First-principles data

Crystal	Symmetry	System	Method	Remark	Result
SnZnCrSe4	Imma	substitutional Ge impurity at the Sn site (Ge_{Sn}), 1 in 4	r²SCAN+rVV10	doubtful: it includes the strain energy of another functional's geometry	energy of substitution 0.30 eV
NaO3	Imm2	(010) surface, 13.5 Å film	LDA	-	E_vac − E_F 5.46 eV
Sr2BiSbO4BrCl	Pm	-	PBEsol	-	formation energy -2.10 eV atom⁻¹
(010) Cs2NH5 surface	Cm	8.8 Å film	BLYP+D3(BJ)	-	ionization potential 2.68 eV
(100) In2GaTe2Se surface	I4mm	8.4 Å film	r2SCAN	-	E_vac − E_F 4.59 eV
Cd2Hg3ZnSe6	P3m1	neutral Hg vacancy (site 2 of 3), 36-atom cell, from the pure elements	AM05	doubtful: it includes the strain energy of another functional's geometry	formation enthalpy 2.25 eV
Mo2Al	P-3m1	(10-11) surface, 11.0 Å film	r2SCAN	-	surface energy per unit area 2.53 J/m²
TiNiSnS3	-	substitutional Bi impurity at the Sn site (Bi_{Sn}) in a sheet, 1 in 6	r2SCAN	doubtful	E_vac − E_F 4.47 eV